First-principles data

vanadium germanide (VGe₃) (Pm3̄n, no. 223), [111] axis strained by +1.5%, remaining dimensions unchanged
functional: PBEsol
average nearest-neighbor distance: 2.590 Å
minimum first-shell distance around Ge: 2.520 Å
distance from Ge to its farthest first-shell neighbor: 3.108 Å

h-boron nitride, [0001] axis strained by -2.4%, remaining dimensions unchanged
functional: rev-vdW-DF2
average nearest-neighbor distance: 1.449 Å
minimum first-shell distance around N: 1.449 Å
distance from N to its farthest first-shell neighbor: 1.449 Å

tantalum niobium carbide (TaNbC₂) (R3̄m, no. 166), [112̄0] axis strained by +3%, remaining dimensions unchanged
functional: PBEsol
average nearest-neighbor distance: 2.218 Å
minimum first-shell distance around Nb: 2.233 Å
distance from Nb to its farthest first-shell neighbor: 2.267 Å

SnSi4C5 (I-4m2), +1.8% shear strain between [100] and [001]
functional: PBE
average nearest-neighbor distance: 1.927 Å
minimum first-shell distance around Sn: 2.126 Å
distance from Sn to its farthest first-shell neighbor: 2.145 Å

PbZrPBr, nanosheet, under an in-plane biaxial strain of +2.4%
functional: PBEsol
average nearest-neighbor distance: 2.666 Å
out-of-plane distance between the outermost atoms: 7.337 Å
minimum first-shell distance around Pb: 2.673 Å
distance from Pb to its farthest first-shell neighbor: 2.673 Å

Ge2ZrTiO8 (P2), +1.5% biaxial strain in the (001) plane, other dimensions held
functional: r2SCAN
average nearest-neighbor distance: 1.935 Å
minimum first-shell distance around Ge: 1.898 Å
distance from Ge to its farthest first-shell neighbor: 1.986 Å

NiOCl, sheet, on the lattice of CrOCl
functional: PBEsol
average nearest-neighbor distance: 2.047 Å
out-of-plane distance between the outermost atoms: 4.733 Å
⟨d_NN⟩ (Ni site, 4-fold coordination): 1.977 Å

yttrium sesquioxide (Y₂O₃) (R3̄c, no. 167), at the lattice parameters of In₂O₃
functional: PBE
average nearest-neighbor distance: 2.160 Å
⟨d_NN⟩ (Y site, 6-fold coordination): 2.226 Å

Au₄N₃H₃ (C2, no. 5), at the lattice parameters of Au₄N₃F₃
functional: PBE
average nearest-neighbor distance: 1.836 Å
average H-site bond length (first coordination sphere): 1.970 Å

NaCl-type barium monoselenide, +2.4% equibiaxial strain in (001), other strain components zero
functional: PBE
average nearest-neighbor distance: 3.336 Å
minimum first-shell distance around Se: 3.336 Å
distance from Se to its farthest first-shell neighbor: 3.416 Å

InSbTe₃ (R3m, no. 160), [112̄0] axis strained by +2%, remaining dimensions unchanged
functional: PBE+D3(BJ)
average nearest-neighbor distance: 2.978 Å
minimum first-shell distance around In: 2.913 Å
distance from In to its farthest first-shell neighbor: 3.153 Å

cesium rubidium cadmium fluoride (CsRbCd₂F₆) (Fm3̄m, no. 225), [111] axis strained by +2%, remaining dimensions unchanged
functional: PBE
average nearest-neighbor distance: 2.466 Å
minimum first-shell distance around F: 2.282 Å
distance from F to its farthest first-shell neighbor: 2.282 Å